When an F atom (bonded to 3 Mo of the surface; one of 3 alike) of reacted ClF3 (split into Cl (on Mo) and 3 × F (on Mo)) on adsorbate-free Mo (110) facet (coverage = 0.89/nm2) is calculated with RPBE ΔSCF on r²SCAN+rVV10 geometries (remark: not checked against measurements; other products may be lower), the chemical shift ΔEb of the F 1s photoelectron line against its mean position for the different Cl-bonded F atoms in ClF3 vapour, on adding the substrate's work function before adsorption is -3.96 eV.

We ran HSE06 on the N_O defect in a-In-Ga-Zn-O with a cation ratio of In:Ga:Zn = 5:1:6 (O site with Ga–O = 1.83 Å, Zn–O = 1.90 Å and In–O = 2.20 Å before defect formation) (remark: a learned potential made the glass; not checked against measurements, and a related check on crystals missed; one site in one model) and found that its reaction energy for filling the oxygen vacancy with ½N2 (charge state 0 → -1, Fermi level at the CBM, negative if favorable) is 1.44 eV and its reaction energy for filling the oxygen vacancy with ½N2 (charge state +2 → -1, Fermi level at the CBM, negative if favorable) is 2.57 eV.

When a Cl atom (bonded to B; accepting an H bond from N; one of 3 alike) of intact adsorbed BCl3 on (0001) surface of β-Si3N4 with NH2 and NH coverages of 6.0 and 6.0 nm⁻² (coverage = 0.67/nm2) is calculated with HSE06 ΔSCF on r²SCAN+rVV10 geometries (remark: not checked against measurements), the Cl 2p3/2 core-electron binding energy shift (ΔCEBE) relative to Cl bound to B in an isolated BCl3 molecule is -3.80 eV.

When P incorporated on the Al sublattice in alpha-Al2O3 in R-3c (direction-averaged, at a neutral defect density of 1e20 cm^-3) is calculated with HSE06 (partly with r²SCAN force constants) + T-matrix and Boltzmann transport (remark: the same calculation in r2SCAN missed its lab check), the lattice thermal conductivity (LTC) at T = 200 K is 51.8 W m⁻¹ K⁻¹, the lattice thermal conductivity (LTC) at T = 400 K is 22.0 W m⁻¹ K⁻¹ and the lattice thermal conductivity (LTC) at T = 600 K is 14.8 W m⁻¹ K⁻¹.

When a surface Ga atom (bonded to 3 N, and to F of the adsorbate; level with the adsorbate-free surface's top heavy atom) beside reacted HF (split into F (on Ga) and H (on N)) on bare GaN(10-10) (coverage 1.01 per nm²) is calculated with r²SCAN ΔSCF on r²SCAN+rVV10 geometries (remark: its lab check passed, but had no case like this; other products may be lower), the EB(Ga 2p3/2) − EB(substrate Ga 2p3/2) is 0.40 eV, the Ga 2p3/2 initial-state shift vs. the substrate line is -0.17 eV and the final-state (screening) contribution to the Ga 2p3/2 binding energy shift from the substrate line is 0.57 eV.

When the reaction O-H* + Ru(EtCp)2 → O-Ru(EtCp)* + EtCpH (Ru(EtCp)2 = bis(ethylcyclopentadienyl)ruthenium) at a full inhibitor layer of ethanol (bound by EtOH + OH* → C2H5O* + H2O; 5.9 per nm²) on amorphous HfO2 with 6.7 OH per nm² (1.19 nm² cell) is calculated with optB88-vdW//r²SCAN+rVV10 (remark: not checked against measurements; from a constrained structure, not a true saddle; one patch of a glass that a learned potential made), the apparent barrier (transition state vs. separated reactants) is 5.64 eV, the Ea from the adsorbed state is 6.71 eV and the shift of the transition-state energy by the inhibitor, inhibited less uninhibited surface, each at its best site is 5.24 eV.

We ran r²SCAN ΔSCF on r²SCAN+rVV10 geometries on a C atom (bonded to 3 H and C; one of 8 alike) of gaseous tetraisopropoxohafnium (Hf(OiPr)4) (free gas-phase molecule) (remark: its lab check passed, but lacked some of these elements) and found that its vacuum-referenced C 1s core-level binding energy calibrated against one experimental peak is 290.17 eV, its C 1s binding energy shift relative to C bonded to 4 H in gas-phase CH4 is -0.68 eV, its initial-state term of ΔEB(C 1s) relative to C attached to 4 H in CH4 gas is 0.12 eV and its C 1s final-state shift (screening part only) vs. C bonded to 4 H in CH4(g) is -0.80 eV.

We ran LAK on r²SCAN geometries on an O atom (bonded to 1 In and 2 Ga at 1.92 to 2.17 Å) in amorphous indium gallium zinc oxide with an atomic ratio of In:Ga:Zn = 4:2:3 (non-defective cell, melt-quench realization 5) (remark: such values missed their lab check; a learned potential made the glass) and found that its ¹⁷O quadrupole coupling constant (C_Q) is 3.73 MHz.

When an isolated pair of neutral Cl and Ar atoms (lowest electronic state found) is calculated with scalar-relativistic r²SCAN, the ε_HOMO(R = 2.8 Å) is -8.17 eV and the ε_HOMO(R = 3 Å) is -8.27 eV.

When tricarbonyl(cycloheptatriene)molybdenum adsorbed on a full inhibitor layer of (dimethylamino)trimethylsilane (bound by SiMe3(NMe2) → SiC5H14N* + ½ H2; 2.0 per nm²), less one molecule per cell, on bare (110) face of tungsten (surface cell area 1.48 nm²) is calculated with optB88-vdW//r²SCAN+rVV10 (remark: not checked against measurements; the adsorbed molecule has taken so much charge that it has all but reacted), the E_ads of the molecule (negative = bound) is -5.09 eV.

We ran scalar-relativistic PBE0 on a single gas-phase pair of neutral Ar and Pt atoms (lowest state found, E(AB) − E(A) − E(B)) (remark: not checked against measurements) and found that its interaction potential at an internuclear distance of 0.7 Å is 635.5 eV, its interaction potential at an internuclear distance of 0.8 Å is 378.8 eV and its interaction potential at an internuclear distance of 0.9 Å is 229.0 eV.

We ran r²SCAN+rVV10 on wurtzite AlN with In on 8.33% of the cation sites, with the dopants filling whole columns along c (stress-free, Al44In4N48 cell, lowest unconstrained path found for polarization reversal in 48 formula units) (remark: not checked against measurements) and found that its ferroelectric switching barrier is 92.9 meV per formula unit.

When H_i in amorphous InGaZnO4 with a low mass density of 5.24 g/cm³ (sample #6, 168 atoms) is calculated with r2SCAN (remark: a learned potential made the glass; not checked against measurements), the average relative energy across all O sites, with the most stable configuration found as zero, charge +1 is 0.86 eV and the standard deviation of the energy distribution over all O sites, +1 charge state is 0.39 eV.

We ran transition-state theory on rev-vdW-DF2//r²SCAN+rVV10 on the reaction O-H* + MoCl5 → O-MoCl4* + HCl at a full inhibitor layer of benzotriazole (bound by benzotriazole + OH* → C6H4N3* + H2O; 2.1 per nm²) on amorphous SiO2 surface bearing 4.1 OH groups per nm² (lateral cell area 1.45 nm², under 10 Pa of gas) (remark: not checked against measurements; one patch of a glass that a learned potential made; the slab has a lower form; with estimated vibrations) and found that its Arrhenius Ea of the reaction from the adsorbed state at 400 °C is 0.91 eV, its log10 of the rate constant from the adsorbed state in s⁻¹ at 400 °C is 6.4, its log10 of the backward rate constant (s⁻¹) at 400 °C is 10.2 and its log10 of the reactive sticking probability at 400 °C is -5.5.

We ran PBEsol ΔSCF on HSE06 geometries on a C atom (bonded to 4 Si at 1.81 to 1.99 Å; 1.8 Å from the defect's centre; 1.2 Å into the 4H-SiC from the interface at the Si face (0001) of 4H-SiC) at a Si dangling bond (backed by three C) (charge +1; 1.1 Å into the 4H-SiC from the interface at the Si face (0001) of 4H-SiC) in a stack of SiO2 on the polar faces of 4H-SiC (model 2) (remark: atoms' shifts narrowly missed their lab check; one small model of the interface) and found that its ΔEB(C 1s) relative to the same atom in the defect-free system is 0.89 eV, its initial-state term of ΔEB(C 1s) relative to the same atom in the defect-free model is 0.99 eV and its screening part of the defect-induced C 1s core-level shift (same atom, with vs. without the defect) is -0.10 eV.

We ran HISS on an O vacancy near the interface of monoclinic-phase ZrO2(001) on an amorphous SiO2 layer (5.9 Å from interface 1 on the m-ZrO2 side, 3-fold Zr-coordinated site) (remark: one site in one model; one charge is only metastable; the same calculation in HSE06 missed its lab check) and found that its Et − EV (-1/-2, m-ZrO2) is 6.11 eV.

When an O atom (bonded to 3 In and 1 Zn; 3.50 Å from the defect) at interstitial H (charge -1; as H on metal; nearest metals Zn at 1.7 Å, In at 2.0 Å, Zn at 2.4 Å, Zn at 3.1 Å and Ga at 3.3 Å) in amorphous indium gallium zinc oxide with an atomic ratio of In:Ga:Zn = 1:1:4 is calculated with HSE06 on r²SCAN geometries (remark: such values missed their lab check; a learned potential made the glass; usually not the lowest form at this charge), the ¹⁷O quadrupole coupling constant (C_Q) is 2.57 MHz.

We ran PBE0-D3(BJ)//ωB97X-D3(BJ) on the gas-phase ligand exchange AlH(CH3)2 + AlH(CH3)2 → AlH2(CH3) + Al(CH3)3 (remark: not checked against measurements) and found that its H(products) − H(reactants) at 298 K is 0.7 kJ mol⁻¹.

We ran RPBE//rev-vdW-DF2 on Al(CH3)ClF on Al-terminated γ-TiAl(110) (remark: the same calculation in rev-vdW-DF2 missed its lab check on binding energies) and found that its harmonic-oscillator adsorption free energy at 10 Pa, 200 °C is 0.22 eV, its harmonic-oscillator adsorption free energy at 10 Pa, 300 °C is 0.49 eV and its harmonic-oscillator adsorption free energy at 10 Pa, 400 °C is 0.76 eV.

We ran PBE0-D3(BJ)//ωB97X-D3(BJ) on gaseous COBr2 (name: carbonyl bromide) (remark: not checked against measurements) and found that its adiabatic IP (cation fragments into a weakly bound complex) is 10.63 eV, its EA (vertical) is 0.25 eV, its electron affinity (adiabatic) is 1.85 eV and its VDE of the anion is 3.79 eV.

When adsorbed O atom (O_ad) on free-standing monolayer 1T-HfSe2 is calculated with dielectric-dependent range-separated hybrid r²SCAN (remark: the same atoms are lower as another defect; no stable state was found at the charge between them; such values missed their lab check), the (0/2−) charge transition level above the VBM is 1.81 eV, the (0/2−) charge transition level below the CBM is 0.24 eV and the CTL (0/-2) w.r.t. vacuum is -4.68 eV.

We ran PBE0-D3(BJ) on gaseous V(OH)4 and found that its shortest V-O bond length (center to ligand) is 1.768 Å, its longest V–O coordination distance at the V center is 1.780 Å, its IAO net atomic charge on the central vanadium atom is 1.57 e and its QTAIM charge on the central V is 2.20 e.

We ran r²SCAN-D4//ωB97X-D3(BJ) on the reactant complex of the gas-phase reaction HfCpCl3 + Si(OH)2(OSiH3)2 → Hf(OSi(OH)(OSiH3)2)CpCl2 + HCl (singlet; second reactant: a molecular model of a geminal silanol; surface modeled: silica) (remark: not checked against measurements) and found that its enthalpy relative to the separated reactants at 298 K is -59.2 kJ mol⁻¹.

We ran optB88-vdW//rev-vdW-DF2 on rhombohedral VI3 in R-3 (remark: open d shells are described poorly without a U; only collinear orders in a small cell were searched) and found that its net magnetic moment per f.u. is 2 μ_B and its largest atomic magnetic moment is 2.08 μ_B.

We ran r2SCAN on N substituting for C at the (110) antiphase boundary in cubic SiC in F-43m (after a lateral shift from the ideal structure, charge state +1) (remark: not checked against measurements; the reference site may not be converged) and found that its segregation energy at the site closest to the fault plane (negative = bound) is 0.723 eV and its E_seg at the most stable site near the fault, negative for binding is -0.057 eV.

We ran r²SCAN-D4//ωB97X-D3(BJ) on the gas-phase dissociation SiMe3(tBu) → SiMe2(tBu) + CH3 (remark: not checked against measurements) and found that its ΔE_diss(0 K) is 3.61 eV.

When the bond scission of adsorbed CHCC that gives CH* and C2* on the Si-terminated (111) surface of CoSi2 is calculated with harmonic transition-state theory on rev-vdW-DF2 (remark: this method missed its lab check on barriers), the log10 of the rate constant of the forward reaction in s⁻¹ at 200 °C is -0.6, the log10 of the rate constant of the forward reaction in s⁻¹ at 300 °C is 1.9, the log10 of the rate constant of the forward reaction in s⁻¹ at 400 °C is 3.6 and the log10 of the reverse rate constant in s⁻¹ at 300 °C, per site at unit coverages is 9.4.

We ran r²SCAN+rVV10 on a Cl atom (bonded to Si) of intact adsorbed SiCl2 on Ru(0001), with a quarter layer of O in hcp hollows (2×2) (coverage 0.99 per nm²) (remark: a bond of the surface opens) and found that its chlorine–silicon bond length is 2.04 Å and its height relative to the topmost heavy atom of the surface before adsorption is 2.6 Å.

We ran harmonic transition-state theory on r²SCAN+rVV10//rev-vdW-DF2 on the reaction Mo(NH)Cl3* → Mo(HCl)NCl2* on Mo/N-terminated β-Mo2N(001) (remark: the same calculation in rev-vdW-DF2 missed its lab check on barriers; the program warned about an electronic state; no saddle was found on the path) and found that its log10 of the rate constant of the forward reaction in s⁻¹ at 200 °C is -9.1, its log10 of the rate constant of the forward reaction in s⁻¹ at 300 °C is -4.9 and its log10 of the rate constant of the forward reaction in s⁻¹ at 400 °C is -1.9.

When gaseous TeHBr (name: bromohydridotellurium) is calculated with PBE0-D3(BJ)//ωB97X-D3(BJ) (remark: not checked against measurements), the VIE is 8.71 eV, the ionization energy (adiabatic) is 8.68 eV, the EA (vertical) is 0.89 eV, the electron affinity (adiabatic) is 1.87 eV and the VDE of the anion is 2.72 eV.

When the reaction BBrI(g) + e⁻ → BBr⁺(g) + I(g) + 2e⁻ is calculated with PBE0-D3(BJ)//ωB97X-D3(BJ) (remark: not checked against measurements), the reaction threshold energy from thermochemistry at 0 K is 11.77 eV.

When the reaction C6H17N2Si* + H2 → SiMe2(NMe2)2 + H* at a full inhibitor layer of bis(dimethylamino)dimethylsilane (bound by SiMe2(NMe2)2 → SiC6H17N2* + ½ H2; 0.7 per nm²) on bare (0001) face of cobalt (surface cell area 1.47 nm²) is calculated with rev-vdW-DF2//r²SCAN+rVV10 (remark: r2SCAN+rVV10 missed its lab check on layers' densities and losses; a higher saddle may lie on the way), the apparent barrier (transition state vs. separated reactants) is 0.34 eV.